{"compound": "monoclinic SrCa2(O2)3", "space_group": "C2, monoclinic", "method": "r2SCAN meta-GGA", "phonon frequency with the largest IR intensity [1/cm]": 256, "IIR of the most intense line [km/mol per formula unit]": 651, "total IR intensity per unit volume [km/mol per Å³]": 22.22, "strongest IR peak intensity normalized to the sum of all IR intensities [%]": 24, "maximum phonon frequency ω_max at the Gamma point (no NAC) [1/cm]": 897}
{"compound": "orthorhombic Na7(HPO4)2(PO4)", "space_group": "Pmn21, orthorhombic", "method": "r²SCAN, of the electrons alone, at long wavelengths", "refr. index": 1.461, "birefringence Δn": 0.036}
{"compound": "tetragonal AcSbTe", "space_group": "I4/mmm, tetragonal", "method": "r²SCAN, from the optical spectrum", "free-carrier plasma energy [eV]": 4.37}
{"compound": "tetragonal CaNiN (calcium nickel nitride)", "space_group": "P4/mmm, tetragonal", "method": "DFT (PBEsol)", "electrical resistivity of a square nanowire 8 nm wide at 300 K [μΩ·cm]": 3.2, "phonon-limited resistivity–density product at 300 K [μΩ cm g/cm³]": 15.4}
{"compound": "monoclinic Zn3SbBr3", "space_group": "Pm, monoclinic", "method": "DD-RSH-CAM with spin-orbit coupling", "theoretical bandgap [eV]": 2.21}
{"compound": "orthorhombic InSiP2N5", "space_group": "P212121, orthorhombic", "method": "HSE06 hybrid DFT", "theoretical bandgap [eV]": 2.83}
{"compound": "Ti2GaN", "space_group": "P63/mmc", "method": "anisotropic Eliashberg theory in PBEsol", "anisotropic Eliashberg Tc [K]": 0.0}
{"compound": "Ba2MnS3", "space_group": "Pnma", "method": "r²SCAN+rVV10", "magnetic moment per atom [μB per atom]": 0.00}